First-principles data

ZnSi2O5 (Pnnm)
functional: PBE0
band gap by PBE0: 5.30 eV